AgCuInGaSe4 (space group I-4), Zn(Cu) defect, 1 of 4 replaced
functional: GGA-PBEsol
calculated HOMO-LUMO energy gap ΔE_HL: 0.000 eV

24R-SiC (space group R3m), Li substituting for Si (site 4 of 8), 12.5% Li
functional: DD-r2SCANH
remark: doubtful: the moment doesn't fit the electron count, so bands are partly filled on this k-mesh
calculated HOMO-LUMO energy gap ΔE_HL: 0.000 eV
net spin magnetisation per cell: 0.722 μ_B
largest on-site spin moment: 0.366 μ_B

Zn2V3O8 (space group C2/m), Sb substituting for V (site 1 of 2), 1 in 6
functional: r2SCAN+D3(BJ)-ATM
calculated HOMO-LUMO energy gap ΔE_HL: 0.256 eV

CrAl (space group Pnma)
functional: DFT-LDA
calculated HOMO-LUMO energy gap ΔE_HL: 0.000 eV

HfSn3S2Se6 (space group P2/m), Cl substituting for S, 1 in 4
functional: DFT-LDA
calculated HOMO-LUMO energy gap ΔE_HL: 0.000 eV

CoCuF6 (space group C2/m)
functional: r2SCAN+rVV10
calculated HOMO-LUMO energy gap ΔE_HL: 0.167 eV

Hf3Pt2S3Se7 (space group P3m1), neutral Va(Hf) defect (site 1 of 3), 45-site supercell
functional: r2SCAN+D3(BJ)
calculated HOMO-LUMO energy gap ΔE_HL: 0.000 eV

In5AlSb6 (space group P3m1), As(Sb) defect (site 4 of 6), 1 of 18 replaced
functional: DFT-LDA
calculated HOMO-LUMO energy gap ΔE_HL: 0.000 eV

BaCu3O4 (space group Cmmm), Ag(Cu) defect (site 2 of 2), 1 of 12 replaced
functional: r2SCAN+D4
calculated HOMO-LUMO energy gap ΔE_HL: 0.181 eV

zinc-blende HgSe (space group F-43m)
functional: HISS+SOC
calculated HOMO-LUMO energy gap ΔE_HL: 0.000 eV

orthorhombic silicon diselenide, W(Si) defect, 1 of 16 replaced
functional: HISS
calculated HOMO-LUMO energy gap ΔE_HL: 1.861 eV

GdTl9Te6 (space group I4/m), Cd(Tl) defect (9-fold site), 1 of 18 replaced
functional: GGA-PBEsol
calculated HOMO-LUMO energy gap ΔE_HL: 0.000 eV

Ge8S3SeTe4 (space group P1), neutral Va(Te) defect (site 3 of 4), 32-site supercell
functional: rev-vdW-DF2
calculated HOMO-LUMO energy gap ΔE_HL: 0.000 eV

chalcopyrite cadmium tin arsenide, Si(Sn) defect, 1 of 10 replaced
functional: PBEsol+D3(BJ)
remark: doubtful: the k-points may have missed a band edge, or a crossing of bands
calculated HOMO-LUMO energy gap ΔE_HL: 0.117 eV

Li2BaMnV2O8 (space group P-3), neutral Li(i) defect, 42-site supercell
functional: r2SCAN+rVV10
calculated HOMO-LUMO energy gap ΔE_HL: 0.463 eV

AcCd2BiO6 (space group R3)
functional: RS-DDH
calculated HOMO-LUMO energy gap ΔE_HL: 2.584 eV

CdHg3ZnSe5 (space group Imm2)
functional: WC
calculated HOMO-LUMO energy gap ΔE_HL: 0.000 eV

Ag2SnTe3 (space group Cc), neutral Va(Ag) defect (site 1 of 2), 36-site supercell
functional: r²SCAN
calculated HOMO-LUMO energy gap ΔE_HL: 0.000 eV

β-cristobalite silica (space group I-42d), Ir(Si) defect, 1 of 16 replaced
functional: HSE
calculated HOMO-LUMO energy gap ΔE_HL: 2.839 eV
net spin magnetisation per cell: 3 μ_B
largest on-site spin moment: 1.502 μ_B

Ga2S2Te (space group I4_1md), Sn(Te) defect, 1 of 6 replaced
functional: HLE16
calculated HOMO-LUMO energy gap ΔE_HL: 1.276 eV

ReO2F3 (space group P21/c), N substituting for O (site 2 of 2), 1 in 16
functional: PBEsol0
calculated HOMO-LUMO energy gap ΔE_HL: 3.664 eV
net spin magnetisation per cell: 1 μ_B
largest on-site spin moment: 0.543 μ_B

In3GaAl4N8 (space group P3m1), neutral Ga(i) defect, 48-site supercell
functional: GGA-PBEsol
calculated HOMO-LUMO energy gap ΔE_HL: 0.000 eV

Sn3PtS3Se5 (space group P3m1), In(Sn) defect (site 2 of 3), 1 of 9 replaced
functional: rVV10
calculated HOMO-LUMO energy gap ΔE_HL: 0.000 eV

Sn2As2Te5 (space group P-3m1), Bi(Te) defect (next to 3 As), 1 of 20 replaced
functional: HSE
calculated HOMO-LUMO energy gap ΔE_HL: 0.000 eV

Cu2ZnGeTe4 (space group I-42m), Pt(Zn) defect, 1 of 4 replaced
functional: r2SCAN-L
calculated HOMO-LUMO energy gap ΔE_HL: 0.000 eV

CdHg4Te5 (space group I-4), As(Te) defect (next to 4 Hg), 1 of 15 replaced
functional: rVV10
calculated HOMO-LUMO energy gap ΔE_HL: 0.000 eV

SnGe8Si3 (space group Pm), neutral Va(Ge) defect (site 5 of 8), 24-site supercell
functional: DFT-LDA
remark: doubtful: a label or description may not fit the structure that was computed
calculated HOMO-LUMO energy gap ΔE_HL: 0.000 eV

Cs2CoSiO4 (space group Cmc2_1), B(Si) defect, 1 of 4 replaced
functional: HISS
calculated HOMO-LUMO energy gap ΔE_HL: 3.526 eV
net spin magnetisation per cell: 13 μ_B
largest on-site spin moment: 3.022 μ_B

stannite Cu2HgSiTe4 (space group I-42m), Mo substituting for Si, 1 in 5
functional: DFT-LDA
remark: doubtful: the moment doesn't fit the electron count, so bands are partly filled on this k-mesh
calculated HOMO-LUMO energy gap ΔE_HL: 0.000 eV

hexagonal InGaO3 (space group P63/mmc), Ir substituting for In, 1 in 8
functional: DD-r2SCANH
calculated HOMO-LUMO energy gap ΔE_HL: 2.634 eV

BaTiNiP2 (space group I-4m2)
functional: GAM
calculated HOMO-LUMO energy gap ΔE_HL: 0.000 eV

CdZnO2 (space group I-42d), neutral O interstitial, 32-atom cell
functional: GGA-PBEsol
calculated HOMO-LUMO energy gap ΔE_HL: 0.000 eV